First-principles data

## gas-phase dissociative electron attachment e⁻ + SiF2(NEtMe) → SiF2 + NEtMe⁻
B2GP-PLYP-D3(BJ)//ωB97X-D3(BJ) results
remark: not checked against measurements
thermodynamic threshold energy at 0 K: 1.51 eV

## hexagonal MoTe$_2$, P$_{\mathrm{Mo}}$ defect
DD-RSH-CAM results
shortest P–Te bond length, q = -2: 2.63 Å
displacement of P from the lattice site in charge state -2: 1.00 Å

## AlMe3 adsorbed on amorphous SiO2 with 2.1 OSiMe3 and 2.1 OH per nm², coverage 0.69 per nm², intact
RPBE-D3//r²SCAN+rVV10 results
remark: not checked against measurements; distant slab atoms move, so it may depend on the cell's size; one small patch, and a learned potential made the glass; the surface is metastable, as it has a lower form
adsorption energy with respect to half a free trimethylaluminium dimer: -0.47 eV

## aqueous Si-Cl hydrolysis on post-halogen-etch Si (SiH$_2$(SiH$_3$)-Cl cluster) with H$_3$O⁺ as the acid, 3 further explicit waters, etchant at 1 mol/L, associative path
ωB97M-V/SMD//B3LYP-D4 results
remark: this method missed its lab check; no saddle was found, so a constrained structure stands in for it; probably too high, as the hydronium must stay beside the bond
electronic energy of the first saddle point (Si–O bond formation) measured from the separated reactants: -2.3 kJ mol⁻¹

## gas-phase dissociative electron attachment e⁻ + BMe2(OEt) → BMe2 + OEt⁻
ωB97M-V//ωB97X-D3(BJ) results
remark: not checked against measurements
thermodynamic threshold energy at 0 K: 4.29 eV

## amorphous mixed oxide of indium, gallium and zinc in the atomic proportions 1:1:2, Zn atom (bonded to 4 O; 2.44 Å from the defect) at interstitial H (charge -1; as a hydroxyl; nearest metals Zn at 2.4 Å, Zn at 2.4 Å, Zn at 2.5 Å, Ga at 2.8 Å and In at 3.0 Å)
HSE06 on r²SCAN geometries results
remark: such values missed their lab check; a learned potential made the glass; it may ionize in a larger cell; metals trap two of the electrons, and in HSE06 such forms are almost never as stable as charge +1
⁶⁷Zn NQCC (C_Q): 29.7 MHz

## gas-phase DEA reaction SbClBr + e⁻ → SbBr⁻ + Cl
r²SCAN-D4//ωB97X-D3(BJ) results
remark: not checked against measurements
thermodynamic threshold energy at 0 K: 1.73 eV

## the fifth transition state in the aqueous cleavage of the Si-N bond of Si(NH2)3-NHSi(OH)3 (a cluster model of silicon nitride) by HF with H3O⁺, 3 further explicit waters, etchant at 1 mol/L, its parts already together, associative path; at this point: 2 H transfers
B3LYP-D4/C-PCM results
length of the Si–N bond to the leaving group: 1.976 Å
imaginary frequency magnitude: 850 cm^-1